## TaS3 (P21/m)
HSE06 results
computed energy gap including spin-orbit interaction: 0.00 eV
experimental value: TaS3 (orthorhombic, C2221): band gap = 0.11 eV (charge-density-wave (Peierls) gap 2Δ, below the Peierls transition, magnetic susceptibility vs temperature)

## Ti2Cr4Al3C3 (C2/c)
r2SCAN results
plasma energy ħω_p: 1.83 eV
rms Fermi velocity ⟨v_F²⟩^(1/2): 1.98 ×10⁵ m/s
interconnect figure of merit ρλ: 32.7 ×10⁻¹⁶ Ω m²
lowest plasma frequency ωp: 0.99 eV
largest principal plasma frequency: 2.20 eV
ρλ product along the best axis: 23.7 ×10⁻¹⁶ Ω m²

## double perovskite WNiSr2O6 (I4/m)
r2SCAN+U results
distance between the nearest tungsten and oxygen atoms: 1.92 Å
distance between the nearest nickel and oxygen atoms: 2.06 Å
distance between the nearest strontium and oxygen atoms: 2.60 Å

## Sb2O8STe (P-1)
r2SCAN results
atomic volume: 15.4 Å³/atom

## IrFeSrP2 (I-4m2)
r2SCAN results
principal component of the electric field gradient at the strontium site: -2.64 ×10²¹ V/m²
EFG asymmetry parameter η at the Sr site: 0.13
absolute value of eQV_zz/h at the strontium nucleus: 19.5 MHz
highest ν_NQR(Sr): 3.25 MHz
principal component of the electric field gradient at the iron site: 3.05 ×10²¹ V/m²
EFG asymmetry parameter η at the Fe site: 0.57

## Sr2Pd2Ga (Immm)
r2SCAN results
⟨V_Bader⟩(Sr): 20.4 Å3
⟨V_Bader⟩(Pd): 28.1 Å3
⟨V_Bader⟩(Ga): 24.5 Å3

## Mg5Ca3 (Cmmm)
r2SCAN results
plasma energy ħω_p: 4.80 eV
rms Fermi velocity ⟨v_F²⟩^(1/2): 6.32 ×10⁵ m/s
interconnect figure of merit ρλ: 14.4 ×10⁻¹⁶ Ω m²
lowest plasma frequency ωp: 4.50 eV
largest principal plasma frequency: 5.11 eV
ρλ product along the best axis: 12.9 ×10⁻¹⁶ Ω m²

## PtNiTe3 (R-3m)
r2SCAN+rVV10 results
closest Ni–Ni contact distance: 2.51 Å
distance between the nearest nickel and tellurium atoms: 2.53 Å
distance between the nearest platinum and tellurium atoms: 2.67 Å

## BiGaSr2Sb (Pmmn)
r2SCAN+rVV10 results
ε2^inter(3 eV): 11
ε2^inter(5 eV): 6.8

## CoNiO3 (P-1)
r2SCAN+U results
ratio of bulk modulus to shear modulus: 1.92
longitudinal wave velocity: 7.64 km/s
transverse elastic wave velocity vt: 4.24 km/s
mean sound speed: 4.72 km/s
TD: 672 K
lower limit of lattice thermal conductivity: 2.1 W/m-K

## AgPt9V2 (P4/mmm)
r2SCAN results
⟨V_Bader⟩(V): 9.0 Å3
⟨V_Bader⟩(Pt): 16.5 Å3
⟨V_Bader⟩(Ag): 13.7 Å3

## Zn7Au2Cu2 (C2/m)
r2SCAN results
remark: metallic, and in good metals electrons carry most of the heat
ratio of bulk modulus to shear modulus: 2.48
longitudinal wave velocity: 4.20 km/s
transverse elastic wave velocity vt: 2.15 km/s
mean sound speed: 2.41 km/s
TD: 294 K
lower limit of lattice thermal conductivity: 0.80 W/m-K

## In2ZnSeS3 (P2/m)
r2SCAN+rVV10 results
selenium 4p band centre (filled states only, valence band top at zero): -1.74 eV
number of 3p electrons per sulfur atom in filled states: 4.7
sulfur 3p band centre (filled states only, valence band top at zero): -2.59 eV

## Mg14CrVO16 (Pmmm)
r2SCAN+U results
C44: 138 GPa
C55: 135 GPa
C66: 146 GPa

## NpCe2Tl3Se6 (C2/m)
r2SCAN+rVV10 results
Ce magnetic moment: 1.03 Bohr magnetons
Np magnetic moment: 3.69 Bohr magnetons

## Cu4MgCa2Si3 (P-4m2)
r2SCAN results
absorption cross section per unit volume of a small sphere in water from 400 to 700 nm: 23 μm²/μm³
absorption cross section per unit volume of a small sphere in water from 700 to 1350 nm: 6.7 μm²/μm³